DFT results

MnPt3Fe4 (C2/m, No. 12)
functional: PET-OMat-S (machine-learned potential)
shear modulus (Hill average): 97.33 GPa
Young's modulus (Hill average): 224.1 GPa
Poisson's ratio (Hill average): 0.151
longitudinal speed of sound in a polycrystal: 4.153 km/s
transverse speed of sound in a polycrystal: 2.662 km/s
elastic Debye temperature: 369.8 K

PbGa3Ba4 (Pmm2, No. 25)
functional: MACE-MPA-0 (machine-learned potential)
shear modulus (Hill average): 8.04 GPa
Young's modulus (Hill average): 21.46 GPa
Poisson's ratio (Hill average): 0.334
longitudinal speed of sound in a polycrystal: 2.458 km/s
transverse speed of sound in a polycrystal: 1.228 km/s
elastic Debye temperature: 122.5 K